Calculated properties

At the r2SCAN+rVV10//rev-vdW-DF2 level, solid Ga2(C7H10F6NO2)2(Me)4 (C7H10F6NO2 has SMILES COCCNCC([O-])(C(F)(F)F)C(F)(F)F) (molecular crystal, space group P21/c, 2 formula units per primitive cell, hypothetical packing copied from the In analogue) (remark: the same calculation in rev-vdW-DF2 missed its lab check on differences between like compounds; melting and decomposition are ignored; the molecule's bonds changed as the crystal relaxed, so its structure may be wrong; the molecule's bonding changes as it leaves the crystal) shows a log10 of the vapor pressure in Pa (25 °C) of -3.1, a log10 of the vapor pressure in Pa (75 °C) of -0.2, a log10 of the vapor pressure in Pa (125 °C) of 2.0 and a sublimation temperature at a vapor pressure of 1 Torr of 401 K. According to r2SCAN-D4/SMD//B3LYP-D4, the aqueous-phase reaction of NH₂O⁻ with the hydrogen-terminated Si10 cage that cleaves the SiHF-Si bond at an edge site representing the (100) surface (3 further explicit waters, etchant at 1 mol/L, associative path) (remark: this method missed its lab check; the change with temperature is unreliable; another path, with a much lower barrier, may be taken instead) has a log10 of the Eyring rate per bond in s⁻¹ (80 °C, 1 mol/L of etchant) of 6.7. At the optB88-vdW//rev-vdW-DF2 level, the reaction AlH(CH3)* → Al(CH3)* + H* on Al/Cu-terminated θ-CuAl2(101) (remark: this method puts whole depositions too far uphill) shows a reaction energy (each species adsorbed separately) of -0.05 eV. According to B3LYP-D4/C-PCM with no outer waters, [Pb(CH₂N₅)(OH)(H₂O)₃] in aqueous solution (roughly square pyramidal, singlet, ligand bound by 1 ring N; ligand, in any protonation state: 5-aminotetrazolate) has a O-H bond length of the most positive H of 0.970 Å, a zero-point energy of 355.5 kJ/mol and a coordination number of Pb of 5. At the r2SCAN meta-GGA level, Cu substituting for Hf in hafnon (hafnium silicate) (net spin 1 μB at charge -2 and 0 μB at charge -3) (remark: such energies were too low in their lab check) shows a vertical emission energy if radiative (electron capture at charge -2) of 0.69 eV, a vertical photoionization energy (electron release from charge -3) of 2.48 eV, a vertical emission energy if radiative (hole capture at charge -3) of 3.52 eV and a vertical photoionization energy (hole release from charge -2) of 5.30 eV. At the LAK ΔSCF on r2SCAN geometries level, an O atom (neighbours Ga at 1.89 Å (which has 4 O), Ga at 1.93 Å (4 O), Ga at 1.94 Å (4 O); 2.22 Å from the defect) at an O vacancy (charge +2; the missing O was bonded to 3 Ga; nearest metals Ga at 2.2 Å, Ga at 2.3 Å, Ga at 2.4 Å, Ga at 2.9 Å and Ga at 3.3 Å) in amorphous Ga-Zn-O with Ga:Zn = 5:1 (remark: not checked against measurements; a learned potential made the glass; without the cell's charged background, about 0.2 eV higher per unit of positive charge) shows a core-level O 1s binding-energy shift (relative to its element's mean in the defect-free film) of 1.10 eV. According to LAK on r2SCAN geometries, an O atom (bonded to 1 In, 1 Ga and 1 Zn at 1.84 to 2.00 Å) in amorphous phase of In-Ga-Zn-O with 1:4:1 cation stoichiometry (defect-free, quenched sample 6) (remark: such values missed their lab check; a learned potential made the glass) has a quadrupole coupling C_Q of ¹⁷O of 4.98 MHz. At the rev-vdW-DF2 level, one rhodium atom incorporated on the platinum sublattice of PtSi at 1.0 Å below the silicon-terminated (011) face (axes b < a < c) shows a height of Rh above the clean surface's top atoms of -0.98 Å, a displacement of Rh from the lattice site of 0.03 Å, a distance from Rh to the nearest Si of 2.31 Å, a Bader charge of Rh of -0.83 e and a largest displacement of a host atom of 0.09 Å. At the HSE06 on r2SCAN geometries level, an O atom (bonded to 2 In and 2 Zn; 3.47 Å from the defect) at an O vacancy holding one H (charge +1; as H on metal; the missing O was bonded to 2 In, 1 Ga and 1 Zn; nearest metals Ga at 1.7 Å, In at 2.2 Å, In at 2.5 Å, Zn at 2.5 Å and Ga at 3.2 Å) in amorphous phase of In-Ga-Zn-O with 2:1:3 cation stoichiometry (remark: such values missed their lab check; a learned potential made the glass) shows a quadrupole coupling C_Q of ¹⁷O of -2.62 MHz. According to HSE06 hybrid DFT, the complex formed by H in an interstitial position and Ga substituting for Si in 4H-silicon carbide (in its lowest form at each charge) (remark: the pair may not be bound; not checked against measurements) has a relaxation volume (charge -2, Fermi level at the valence band top) of 7.5 Å³, a relaxation volume (charge -2, Fermi level at the conduction band bottom) of 6.8 Å³, a slope of the formation energy with tensile biaxial strain in the (001) plane (charge -2, Fermi level at the valence band top) of -99 meV/%, a slope of the formation energy with tensile strain under uniaxial stress along [100] (charge -2, Fermi level at the valence band top, minimum over orientations) of -43 meV/% and a slope of the formation energy with tensile strain under uniaxial stress along [100] (charge -2, Fermi level at the valence band top, maximum over orientations) of -37 meV/%. According to rev-vdW-DF2, the reaction SiC(CH3)(CHC(CH3)(O))(O)* → acac* + Si* on Rh(100) (acac: acetylacetonate) (remark: not checked against measurements) has a reaction energy (each species adsorbed separately) of -1.42 eV. At the LAK on r2SCAN geometries level, MgZnO₂ (Pmc21) with Hf replacing 12.5% of the Zn atoms, i.e. 2.6×10²¹ Hf atoms per cm³ (ordered alloy, periodic array of neutral dopants, at the undoped r2SCAN lattice, no spin-orbit coupling) (remark: not checked against measurements; the host is distorted throughout the cell; the conduction band edge is ill-defined) shows a shift on doping of the lowest level into which the conduction band edge splits of -0.949 eV, a spectral weight of the lowest level into which the conduction band edge splits of 54 %, a shift on doping of the second-lowest level into which the conduction band edge splits of 1.378 eV and a spectral weight of the second-lowest level into which the conduction band edge splits of 36 %.